Relaxed structures from a DFT study of C on Si's site near the interface of SiO2 on 4H-SiC(1-100)

They can include metastable forms and reference structures, such as a clean host or a free molecule. Learned potentials proposed many of the starting structures, and made any amorphous part.

A periodic cell (C161H8O138Si223, charge -1, net moment 1 μB), relaxed in HSE06:
530
Lattice="12.3112 10.0772 0 -12.3112 10.0772 0 -0.1149 0.7693 25.09" pbc="T T T"
Si -4.682 5.143 0.224
Si 4.538 5.267 0.188
C -4.548 7.049 0.217
C 7.769 7.06 0.21
C -7.707 7.172 0.18
C 4.616 7.18 0.165
H -9.268 10.014 0.186
H 3.042 10.017 0.185
Si -4.679 15.229 0.181
Si 4.523 15.337 0.184
C 1.493 17.249 0.25
Si 1.489 5.279 0.326
C 1.499 7.168 0.25
Si 1.48 15.359 0.328
Si -1.561 5.129 0.378
C -1.569 7.018 0.381
Si -1.56 15.211 0.363
C -1.566 17.104 0.371
Si 3.037 2.775 1.14
Si -9.253 7.75 1.142
Si -6.145 7.753 1.07
Si 3.065 7.751 1.136
Si 6.174 7.758 1.063
Si -6.209 12.754 1.145
Si 3.026 12.852 1.129
C -6.228 14.641 1.062
C -3.154 14.608 1.143
C 6.071 14.64 1.075
Si -0.008 2.638 1.175
Si -3.12 2.684 1.248
C -3.153 4.527 1.163
C -0.003 4.524 1.19
C 3.043 4.667 1.199
Si -3.095 7.744 1.211
Si -0.026 7.747 1.188
Si 9.218 7.745 1.207
C -9.261 9.619 1.21
C -6.139 9.638 1.175
C -3.113 9.64 1.196
C -0.069 9.625 1.211
C 3.049 9.619 1.209
C 6.174 9.644 1.175
C 9.199 9.643 1.197
Si -0.013 12.715 1.172
Si -3.12 12.762 1.237
Si 6.098 12.756 1.154
C -0.008 14.603 1.19
C 3.034 14.743 1.199
Si -0.029 17.826 1.189
C -0.07 19.706 1.209
C 1.537 2.078 2.045
Si -7.711 10.269 2.031
Si 4.598 10.271 2.03
C -7.752 12.168 2.018
C 1.532 12.154 2.042
C 4.551 12.169 2.014
C -1.56 2.071 2.087
Si -10.805 10.262 2.052
Si -4.641 10.255 2.098
Si -1.583 10.252 2.105
Si 1.505 10.261 2.051
Si 7.67 10.257 2.1
Si 10.73 10.254 2.107
C -1.563 12.147 2.085
C -4.673 12.152 2.077
C 7.636 12.153 2.081
Si -6.202 5.209 2.889
Si -3.126 5.205 2.935
Si 6.117 5.208 2.878
C -6.16 7.107 2.869
C 3.059 7.132 2.927
C 6.154 7.109 2.862
Si -3.127 15.281 2.921
C 3.055 17.208 2.931
Si -0.022 5.194 2.958
Si 3.051 5.245 2.958
C -3.1 7.1 2.963
C -0.022 7.094 2.95
Si -0.026 15.271 2.956
Si 3.046 15.321 2.958
C -3.098 17.178 2.958
C -0.022 17.172 2.951
Si -1.564 2.699 3.844
Si 1.519 2.702 3.824
C -4.666 4.589 3.814
C -1.577 4.586 3.829
C 4.591 4.595 3.812
Si -7.705 7.746 3.791
Si -4.645 7.73 3.821
Si -1.56 7.727 3.843
Si 1.517 7.742 3.827
Si 4.609 7.747 3.786
Si 7.669 7.729 3.815
C -10.806 9.63 3.83
C -7.712 9.635 3.813
C 1.504 9.629 3.829
C 4.599 9.635 3.811
Si -7.734 12.782 3.804
Si -4.656 12.777 3.833
Si -1.566 12.775 3.841
Si 1.515 12.779 3.821
Si 4.571 12.781 3.803
Si 7.654 12.778 3.837
C -4.663 14.665 3.808
C -1.581 14.663 3.824
C 4.585 14.672 3.817
Si -1.559 17.803 3.841
Si 1.516 17.819 3.83
C 1.517 4.592 3.851
C -4.639 9.618 3.855
C -1.571 9.615 3.863
C 7.673 9.618 3.855
C 10.741 9.615 3.862
C 1.513 14.668 3.851
Si -0.026 0.181 4.725
C -0.024 2.079 4.717
Si -9.258 10.258 4.703
Si -6.184 10.261 4.712
Si -3.104 10.255 4.737
Si -0.028 10.258 4.726
Si 3.05 10.258 4.701
Si 6.127 10.261 4.709
Si 9.208 10.256 4.736
C -9.262 12.154 4.706
C -6.195 12.154 4.696
C -3.108 12.153 4.721
C -0.027 12.155 4.715
C 3.045 12.154 4.704
C 6.113 12.154 4.694
C 9.204 12.154 4.722
Si -4.652 5.225 5.593
Si -1.571 5.224 5.603
Si 1.509 5.226 5.621
Si 4.591 5.226 5.585
C -7.713 7.122 5.578
C -4.643 7.116 5.597
C -1.563 7.114 5.615
C 1.513 7.119 5.61
C 4.6 7.122 5.574
C 7.67 7.116 5.592
Si -4.65 15.301 5.587
Si -1.573 15.301 5.599
Si 1.506 15.302 5.621
Si 4.587 15.303 5.589
C -1.562 17.191 5.613
C 1.513 17.196 5.613
Si -0.031 2.708 6.486
C -3.105 4.596 6.486
C -0.04 4.597 6.502
C 3.055 4.597 6.498
Si -6.178 7.746 6.476
Si -3.103 7.744 6.493
Si -0.029 7.743 6.504
Si 3.059 7.742 6.48
Si 6.134 7.746 6.47
C -9.261 9.631 6.481
C -6.179 9.633 6.483
C -3.097 9.632 6.507
C -0.029 9.631 6.5
C 3.046 9.631 6.478
C 6.131 9.633 6.479
C 9.216 9.633 6.503
Si -9.266 12.783 6.474
Si -6.185 12.782 6.461
Si -3.102 12.783 6.492
Si -0.035 12.784 6.485
Si 3.041 12.784 6.472
Si 6.123 12.783 6.458
Si 9.211 12.784 6.493
C -6.189 14.67 6.466
C -3.106 14.672 6.483
C -0.043 14.674 6.5
C 3.051 14.674 6.5
C 6.119 14.67 6.469
Si -3.102 17.821 6.488
Si -0.029 17.82 6.503
Si 3.059 17.82 6.485
C -0.026 19.708 6.498
Si 4.587 10.263 7.349
C -7.721 12.157 7.33
C 4.586 12.158 7.324
C 7.663 12.161 7.348
C -1.557 2.092 7.396
C 1.5 2.082 7.36
Si -10.801 10.265 7.374
Si -7.72 10.263 7.356
Si -4.64 10.267 7.37
Si -1.559 10.269 7.396
Si 1.507 10.265 7.374
Si 7.672 10.268 7.363
Si 10.755 10.27 7.391
C -4.647 12.16 7.353
C -1.561 12.167 7.395
C 1.496 12.159 7.358
C -6.169 7.122 8.244
C 6.143 7.122 8.238
Si -6.188 15.306 8.232
Si 6.119 15.307 8.235
Si -3.102 5.234 8.264
Si -0.049 5.231 8.283
Si 3.055 5.228 8.282
C -3.1 7.126 8.269
C -0.037 7.124 8.287
C 3.06 7.122 8.266
Si -3.103 15.31 8.261
Si -0.052 15.307 8.282
Si 3.05 15.305 8.285
C -3.099 17.203 8.263
C -0.037 17.2 8.286
C 3.06 17.199 8.272
Si 1.491 2.705 9.128
C -4.656 4.603 9.093
C 1.49 4.595 9.148
Si -7.691 7.739 9.143
Si 4.62 7.739 9.133
Si -4.638 7.755 9.147
Si 1.513 7.75 9.149
Si 7.675 7.756 9.139
C -7.714 9.623 9.121
C -4.632 9.64 9.14
C 4.593 9.623 9.111
C 7.681 9.642 9.131
Si -7.716 12.789 9.082
Si -4.647 12.792 9.12
Si 1.485 12.781 9.127
Si 4.589 12.79 9.074
Si 7.662 12.794 9.113
C -4.656 14.679 9.094
Si -1.554 2.721 9.183
C -1.583 4.613 9.213
C 4.611 4.601 9.165
Si -1.58 7.755 9.182
C -10.805 9.636 9.151
C -1.554 9.644 9.173
C 1.502 9.636 9.152
C 10.763 9.645 9.166
Si -1.561 12.796 9.183
C -1.585 14.688 9.208
C 1.484 14.671 9.151
C 4.604 14.679 9.167
Si -1.579 17.832 9.178
Si 1.512 17.826 9.154
C -9.257 12.133 9.916
C 3.053 12.133 9.909
C 6.106 12.158 9.945
Si -9.249 10.236 10.008
Si 3.06 10.236 10.004
Si -6.181 10.274 9.992
Si -3.096 10.282 10.039
Si 6.126 10.276 9.972
Si 9.221 10.286 10.025
C -6.199 12.158 9.958
C -3.116 12.165 10.016
C 9.196 12.169 10.005
C -0.008 2.107 10.109
Si -0.022 10.278 10.082
C -0.017 12.181 10.103
Si -0.015 20.355 10.077
Si -4.668 5.246 10.838
Si -4.664 15.322 10.841
Si 1.483 5.247 10.914
C -7.649 7.124 10.928
C -4.635 7.143 10.927
C 1.519 7.137 10.925
C 4.663 7.126 10.915
C 7.68 7.146 10.918
Si 1.471 15.319 10.921
C 1.513 17.211 10.93
Si 4.653 5.232 10.976
Si -1.595 5.27 11.02
C -1.599 7.162 10.988
Si -1.597 15.341 11.015
Si 4.64 15.308 10.979
C -1.601 17.237 10.982
Si -9.267 12.791 11.615
Si 3.032 12.787 11.607
C 3.036 4.603 11.731
C 6.135 9.697 11.731
Si -6.236 12.771 11.711
Si 6.061 12.767 11.697
C 3.024 14.675 11.738
C -3.197 4.582 11.778
Si 3.11 7.713 11.763
Si -6.136 7.815 11.828
Si -0.029 7.774 11.804
Si 6.172 7.824 11.799
C -9.234 9.582 11.789
C 3.075 9.583 11.787
C -6.173 9.689 11.757
C -3.095 9.705 11.822
C 9.229 9.713 11.807
Si -3.102 12.771 11.789
Si 9.21 12.783 11.773
C 6.201 14.637 11.842
C -3.193 14.652 11.776
Si -0.035 17.845 11.81
Si 3.106 17.785 11.768
Si -3.138 17.914 11.847
Si -0.002 2.769 11.928
C -0.044 4.664 11.928
Si -3.14 7.83 11.861
C -0.016 9.636 11.877
Si -0.019 12.837 11.92
C -6.1 14.645 11.859
C -0.057 14.733 11.932
C -0.006 19.714 11.869
Si -7.716 10.297 12.646
Si 4.595 10.296 12.639
Si 7.652 10.359 12.617
C 1.609 12.14 12.641
C -7.787 12.188 12.587
C -4.706 12.213 12.635
C 4.512 12.186 12.594
C 7.605 12.219 12.602
C -1.575 2.107 12.691
C 1.631 2.071 12.669
Si -10.733 10.24 12.69
Si 1.57 10.235 12.691
Si -4.662 10.343 12.668
C -1.578 12.166 12.709
Si -1.556 10.292 12.779
Si 10.775 10.315 12.753
O -3.628 4.943 13.135
O -3.607 15.038 13.126
O 3.279 6.947 13.215
O 3.265 17.013 13.217
O -0.065 7.117 13.304
O -0.104 17.181 13.306
Si 2.995 5.358 13.432
O 6.372 7.532 13.424
Si 2.959 15.428 13.442
O -5.922 7.507 13.451
O -3.341 7.565 13.483
Si -5.143 14.55 13.537
Si 7.141 14.522 13.508
O -3.351 17.674 13.473
Si 0.089 5.526 13.617
Si 0.042 15.586 13.641
H -1.649 2.478 13.721
H -1.648 12.557 13.733
O 2.107 12.626 13.917
O -4.991 12.932 13.868
O 7.312 12.909 13.85
O 2.16 2.534 13.951
H 4.645 9.838 14.041
H -7.678 9.848 14.051
O 7.607 9.772 14.129
Si -8.51 12.894 14.13
Si 3.742 12.88 14.128
O 1.574 5.26 14.177
O -10.563 9.748 14.221
O -4.698 9.724 14.175
O 1.738 9.747 14.225
O 1.538 15.346 14.189
O 4.023 4.446 14.293
Si -4.646 8.098 14.325
Si 7.642 8.147 14.273
O -1.524 9.778 14.326
O 10.885 9.871 14.318
O 3.975 14.505 14.313
O -5.73 5.093 14.838
O -0.897 5.127 14.829
O -0.959 15.156 14.823
O -5.619 15.238 14.881
O 4.128 12.225 15.524
O -7.995 12.273 15.5
Si -10.509 9.031 15.668
Si 1.764 9.063 15.691
O 2.85 17.864 15.715
O 2.818 7.814 15.759
Si -1.062 19.546 15.844
O -4.63 7.8 15.908
O 7.618 7.933 15.86
Si -1.175 9.479 15.889
O 0.272 18.613 15.936
O 0.225 8.65 16.006
O -1.181 3.1 16.435
Si -0.903 4.691 16.388
Si -1.203 14.915 16.425
Si 6.099 15.244 16.378
Si -6.038 15.366 16.446
O -7.171 6.471 16.47
O 5.175 6.51 16.491
O 9.933 8.872 16.513
O -2.353 8.678 16.625
O -0.997 10.872 16.645
O -1.596 13.37 16.648
O 11.673 10.726 16.737
Si -8.278 7.579 16.819
Si 4.037 7.596 16.836
O -9.97 10.121 16.755
O 2.273 10.153 16.783
O -2.436 15.903 16.808
Si -7.966 13.013 16.948
Si 4.069 13.007 16.949
O 5.367 13.947 17
O -6.693 13.992 17.021
O 3.07 3.922 17.134
O 0.531 4.948 17.138
O -2.13 5.39 17.147
Si 8.492 8.504 17.123
O -7.632 9.069 17.077
O 4.629 9.113 17.11
O 2.813 14.017 17.098
O -4.839 5.163 17.181
O 0.239 15.14 17.213
O -4.672 15.546 17.245
Si -3.803 8.314 17.251
Si -0.492 2.046 17.448
Si -0.815 12.218 17.474
O 0.757 12.613 17.514
O 1.046 2.458 17.705
Si -8.649 10.198 17.717
C -3.503 16.037 17.678
Si 1.631 3.961 17.843
Si 3.574 10.209 17.756
Si 1.352 14.081 17.801
O 7.764 9.727 17.935
O -8.05 11.697 17.911
Si -3.505 5.466 17.997
O -4.574 9.528 18.019
O 4.082 11.738 17.968
O -3.63 17.319 18.139
O 3.286 7.147 18.204
O 3.26 17.233 18.179
O -3.648 7.064 18.307
O -1.181 2.102 18.897
O -1.209 12.071 19.006
O -3.56 13.759 18.999
O -3.468 4.327 19.166
O -9.038 9.622 19.188
O 3.209 9.614 19.22
O 1.865 4.344 19.392
O 1.651 14.348 19.37
Si -9.004 8.03 19.542
Si 8.001 10.187 19.503
Si 3.348 8.026 19.564
O -2.729 9.624 19.626
O 9.568 9.767 19.626
Si -4.329 10.009 19.597
O 7.88 11.834 19.817
O -4.577 11.523 20.107
O -7.596 7.661 20.222
O 4.812 7.751 20.171
Si -3.814 13.074 20.34
Si 8.57 13.28 20.331
O -0.623 8.065 20.373
O 7.008 9.268 20.448
O 2.002 17.734 20.385
O -0.669 18.204 20.37
Si -0.982 2.126 20.502
O 2.088 7.6 20.454
O -5.287 9 20.493
Si -1.087 12.141 20.609
Si -1.633 9.298 20.755
Si -1.67 19.429 20.754
Si 1.249 4.307 20.883
Si 1.116 14.369 20.895
O -2.357 2.766 21.046
O 0.25 3.041 20.996
O 11.533 10.686 21.033
O 0.438 5.698 21.097
Si 0.633 7.309 21.083
Si -6.272 7.882 21.113
Si 6.123 8.014 21.074
O -0.737 10.609 21.068
O 0.104 13.134 21.109
O 0.38 15.808 21.095
Si 0.579 17.411 21.065
O -2.488 12.589 21.232
O -5.523 6.454 21.305
O 6.939 6.631 21.267
O -4.478 14.17 21.495
O 7.82 14.152 21.502
O 2.384 14.197 21.948
O 2.462 4.106 21.97
O -2.626 8.929 21.975
O 9.654 8.974 21.968
Si -4.484 15.637 22.143
Si -4.538 5.545 22.21
O -3.136 6.394 22.35
O -3.073 16.484 22.372
O 5.504 8.334 22.533
O 0.652 7.875 22.587
O -6.846 8.237 22.577
O 0.637 17.975 22.569
Si -2.963 7.849 23.079
O -9.373 8.963 23.144
O 2.95 8.962 23.137
Si -2.95 17.943 23.076
Si 2.757 4.487 23.511
Si 2.719 14.569 23.488
Si -7.836 8.894 23.635
Si 4.491 8.915 23.618
Si 1.42 8.78 23.655
O -11.544 10.293 23.705
O 0.779 10.287 23.713
O -7.317 10.448 23.743
O -4.983 15.531 23.721
Si 1.406 18.859 23.653
O -4.979 5.388 23.773
O 4.098 5.404 23.775
O 4.98 10.479 23.755
O 4.074 15.476 23.767
O 1.469 5.396 23.926
O -4.327 8.203 23.932
O 8.004 8.239 23.936
O -1.806 10.916 23.925
O 10.498 10.942 23.915
O -4.655 10.954 23.889
O 7.653 10.977 23.883
O 1.449 15.489 23.924
H -1.618 15.558 24.046
H -1.639 5.473 24.06
O -1.684 8.06 24.063
O -1.67 18.178 24.058
Si -0.325 1.027 24.583
O 2.87 3.246 24.59
Si -0.321 11.099 24.583
Si -6.13 11.17 24.565
Si 6.178 11.184 24.572
Si -3.232 11.272 24.613
Si 9.075 11.276 24.623
O 2.846 13.331 24.576
O -0.086 2.643 24.788
O -0.089 12.716 24.789
O -6.356 12.776 24.765
O 5.957 12.79 24.768
O -3.219 12.888 24.833
O 9.089 12.896 24.839
